crystal & symmetry & system & functional & remark & formation energy [eV] \\
\hline
Sr$_{2}$CuO$_{2}$Cl$_{2}$ & I4/mmm & neutral chlorine vacancy defect (VCl), 35-atom cell, from the pure elements & r2SCAN+D3(BJ) & - & 3.46 \\
Mg$_{2}$CdZn$_{2}$O$_{5}$ & C2 & neutral oxygen vacancy defect (VO) (next to 2 Mg and 2 Zn), 30-atom cell, from the pure elements & BLYP & doubtful: it includes the strain energy of another functional's geometry & 4.77 \\
PtSTe & C2/m & neutral platinum on the tellurium site (PtTe), 36-atom cell, from the pure elements & SOGGA11 & doubtful: it includes the strain energy of another functional's geometry & 1.35 \\
Mg$_{4}$Rh$_{2}$AuCu & R$\bar{3}$m & neutral gold vacancy defect (VAu), 32-atom cell, from the pure elements & r2SCAN+SOC & doubtful: it includes the strain energy of another functional's geometry & 1.56 \\
MgYAg$_{6}$ & C2/m & neutral silver vacancy defect (VAg) (next to 8 Ag, 3 Mg and 1 Y), 32-atom cell, from the pure elements & DFT-PBEsol & - & 0.94 \\
K3BP2 & C2/c & neutral B vacancy, 24-atom cell, from the pure elements & DFT-HSE06 & - & 1.14 \\
Pt2GeSi & P21/m & neutral Si-on-Pt antisite (site 2 of 2), 32-atom cell, from the pure elements & DFT-PBEsol & - & 2.54 \\
InMnGaF$_{6}$ & P312 & neutral fluorine self-interstitial (F$_{i}$), 27-atom cell, from the pure elements & DFT-PBEsol & - & -2.00 \\
CoCrP$_{2}$ & Pmc2$_{1}$ & neutral cobalt vacancy defect (VCo), 32-atom cell, from the pure elements & MACE-MPA-0 (machine-learned potential) & - & 1.56 \\
Ga4BAs3Sb2 & R3m & neutral H interstitial, 40-atom cell, from the pure elements & r2SCAN+D3(BJ) & doubtful: it includes the strain energy of another functional's geometry & 0.63 \\
Cd$_{4}$ZnSeTe$_{4}$ & Cm & neutral cadmium vacancy defect (VCd) (site 3 of 4), 30-atom cell, from the pure elements & r2SCAN+rVV10 & - & 2.79 \\
HfPtAl & P$\bar{6}$2c & neutral hafnium vacancy defect (VHf), 36-atom cell, from the pure elements & MACE-MPA-0 (machine-learned potential) & - & 3.07 \\